Simulation summary

orthorhombic Ta3Ge4Si2 [C222], (001) facet, 6.7 Å film
functional: DFT-PBEsol
surface energy per unit area: 2.04 J m⁻²

hexagonal TaNbC2 [P-6m2], P_{C}, 25% P
functional: DFT-PBE
a: 3.150 Å
unit-cell edge length c: 5.787 Å
avg. dopant–NN distance (6 neighbors): 2.618 Å
relative change in volume per atom: 10.68 %

trigonal germanium disulfide [P3221], (10-10) facet, 11.5 Å film
functional: DFT-PBE
E_vac − E_CBM: 4.32 eV

rhombohedral AgCuAl [R3m], (11-20) facet, 4.3 Å film
functional: DFT-PBE
surface energy per unit area: 1.13 J m⁻²

rhombohedral ZnTlGaO4 [R3m], Cl_{O} (next to 1 Ga), 1 in 16
functional: PBE+D4
remark: doubtful: it includes the strain energy of another functional's geometry
substitution energy E_sub: 2.15 eV

rhombohedral AuCu3O2 [R-3m], (0001) facet, 11.6 Å film
functional: DFT-PBEsol
surface energy per unit area: 0.50 J m⁻²

Pb3S2Se [I4/mmm], (110) surface, 9.1 Å film
functional: DFT-PBE
average distance from each atom to its closest neighbor: 2.943 Å
z_max − z_min of the slab's atomic positions: 6.138 Å
shortest interatomic distance: 2.881 Å

AlIn7O12 [P1]
functional: MACE-MPA-0+D3(BJ) (machine-learned potential)
volume per atom: 12.0 Å^3/atom

Mg6AsP3 [R-3m]
functional: PW91
remark: doubtful: the cell and its end members may not have kept one structure
ΔE_mix vs. Pn-3m Mg3P2 and Pn-3m Mg3As2: 1.071 meV/atom

zinc-blende ZnSe [F-43m], In substituting for Zn, 1 in 16
functional: MACE-MPA-0 (machine-learned potential)
substitution energy E_sub: 0.77 eV

LT-TiPtGe, (110) facet, 10.5 Å film
functional: DFT-PBEsol
surface energy per unit area: 2.16 J m⁻²

hexagonal ThRhAl [P-62m], Zn_{Al}, 16.7% Zn
functional: DFT-r2SCAN
D(E) averaged from about 0.4 eV below to about 0.4 eV above EF: 0.644 states/eV per atom

Bi2Se [P-3m1], Fe substituting for Bi (site 3 of 4), 12.5% Fe
functional: vdW-DF
D(E) averaged from about 0.4 eV below to about 0.4 eV above EF: 0.628 states/eV per atom
spin polarization near the Fermi level: -25.39 %
net spin magnetisation per cell: 2.521 μB
highest spin magnetic moment among all atomic sites: 2.516 μB

HfSnSSe3 [P3m1], As substituting for Se (site 1 of 3), 1 in 12
functional: MACE-MPA-0+D3(BJ) (machine-learned potential)
substitution energy E_sub: 1.80 eV

monoclinic aluminum tantalate [C2/m], (001) facet, 18.4 Å film
functional: DFT-PBEsol
VBM depth below vacuum: 6.91 eV

orthorhombic PdSn, (100) facet, 12.3 Å film
functional: SCAN
remark: doubtful: it includes the strain energy of another functional's geometry
surface energy per unit area: 1.34 J m⁻²

orthorhombic SiCO4 [C2221]
functional: DFT-PBEsol
lowest optical phonon frequency at Γ (imaginary shown as negative): 109.4 cm^-1

tetragonal InGaSe2 [P4/mmm], (110) facet, 11.5 Å film
functional: DFT-PBE
D(E) averaged from about 0.2 eV below to about 0.2 eV above EF: 0.401 states/eV per atom

tetragonal TiNbCuAl5 [P4/mmm], Ta_{Nb}, 1 in 4
functional: DFT-r2SCAN
substitution energy E_sub: 0.35 eV

rhombohedral MgCd4Se5 [R3m]
functional: PET-OMat-S (machine-learned potential)
c44: 13.50 GPa
isotropic Poisson ratio (VRH): 0.345
polycrystalline P-wave velocity: 3.641 km s⁻¹
shear sound speed (polycrystalline): 1.770 km s⁻¹
elastic-constant Debye temperature TD: 192.1 K

triclinic KLi4TaO5 [P-1]
functional: MACE-MPA-0 (machine-learned potential)
Voigt–Reuss–Hill shear modulus: 40.32 GPa
E_VRH: 99.37 GPa
highest zone-center phonon frequency of the computed cell: 777.9 cm^-1
isotropic Poisson ratio (VRH): 0.232
polycrystalline P-wave velocity: 5.175 km s⁻¹
shear sound speed (polycrystalline): 3.057 km s⁻¹

rhombohedral La4ZrSi2O12 [R-3]
functional: MACE-MPA-0 (machine-learned potential)
volume per atom: 12.0 Å^3/atom

NiCuAl [P3m1], (11-20) surface, 5.3 Å film
functional: MACE-MPA-0 (machine-learned potential)
surface energy per unit area: 1.45 J m⁻²

cubic Nb6CdIn [Pm-3]
functional: vdW-DF-C09
volume per atom: 18.2 Å^3/atom